PtSnS (P213); PBE; computed widest gap near the Fermi level 0.683 eV; computed gap between filled and empty levels 0.683 eV